First-principles data

crystal & space group & theory & result \\
\hline
RuSiTi & No. 189 & r2SCAN & incompressibility 214 GPa \\
Sr2La3CoFe4O15 & R3m & HSE06 & maximum magnitude of the atomic-sphere moment μ(Fe) 3.92 μB; maximum magnitude of the atomic-sphere moment μ(Co) 0.22 μB; maximum magnitude of the atomic-sphere moment μ(O) 0.12 μB \\
C16H14NPS2 & Pc & r2SCAN+rVV10 & effective hole mass 8° away from the [101] direction 16 m₀; effective hole mass 12° away from the [10$\bar{1}$] direction 24 m₀ \\
Bi$_{3}$La & No. 63 & r2SCAN+rVV10 & unscreened Drude plasma energy 5.56 eV; lowest unscreened intraband plasma energy over electric-field directions 4.14 eV; first (lowest) plasmon energy 13.44 eV; LSPR quality factor −ε′/ε″ (λ = 633 nm) 0.74; fraction of incident sunlight absorbed by an opaque specimen 29 %; visible light transmittance of a 10 nm film 28 % \\
Pb2WF8 & P-1 & r2SCAN+U+rVV10 & net magnetization 0.0 μ_B/atom \\
AgAu$_{3}$Ba$_{2}$Ga$_{4}$ & No. 115 & r2SCAN & absorption cross section per unit volume of a small sphere in water from 400 to 700 nm 23 μm²/μm³; absorption cross section per unit volume of a small sphere in water from 700 to 1350 nm 5.0 μm²/μm³ \\
Ge$_{2}$Ni & No. 64 & r2SCAN & mean Bader atomic volume of nickel 12.1 Å³; mean Bader atomic volume of germanium 16.2 Å³ \\
MoNNa$_{3}$O$_{3}$ & No. 31 & r2SCAN & first-order pressure coefficient of the electronic gap 84.9 meV/GPa; calculated dE_g/d ln V -3.67 eV; calculated dE_g^dir/d ln V -1.31 eV; B 43.3 GPa \\
LaPt4Ge12 & Im-3 & r2SCAN & absorptive part of the interband relative permittivity at 0.5 eV 105; absorptive part of the interband relative permittivity at 0.75 eV 75; absorptive part of the interband relative permittivity at 1 eV 51; absorptive part of the interband relative permittivity at 1.25 eV 23; absorptive part of the interband relative permittivity at 1.5 eV 12; absorptive part of the interband relative permittivity at 2 eV 16 \\
CuF$_{6}$Si & No. 2 & r2SCAN & net magnetization 0.1 μ_B/atom \\
AgGe$_{2}$MgO$_{6}$ & No. 15 & r2SCAN & cell volume per atom 12 Å³ per atom \\
BiO$_{6}$TaZr & No. 163 & r2SCAN shifted to the HSE06 gap+SOC & lowest photon energy with direct absorption coefficient α$_{dir}$ ≥ 1 μm⁻¹ 3.34 eV; calculated energy difference ΔE (absorption onset minus band gap) 0.40 eV; lowest photon energy with direct absorption coefficient α$_{dir}$ ≥ 10 μm⁻¹ 4.08 eV; α at 589 nm (direct transitions only) 0.00 per μm; theoretical maximum power conversion efficiency of a 0.5 μm thick solar cell from direct absorption 1.8 % \\
SrCuIrO6 & C2 & r2SCAN & effective hole mass along a direction 11° from the a axis 5.9 m₀; effective hole mass along a direction tilted 11° from the normal to the a–b plane 10 m₀; m$_{h}$* along b 19 m₀ \\
Rb3MgMn2F9 & P-3m1 & HSE06 & calculated VBM–CBM gap 5.9 eV \\
Co$_{2}$P$_{2}$Ra & No. 139 & r2SCAN & calculated band gap with SOC 0.00 eV \\
SrAu2(SO4)4 & C2/m & r2SCAN shifted to the HSE06 gap & refractive index n (λ → ∞) 1.79; ion-clamped dielectric constant 3.22; index of refraction n for 589 nm light 1.86; birefringence in the long-wavelength limit 0.265; birefringence (λ = 589 nm) 0.329; Abbe number (ν$_{d}$) 15 \\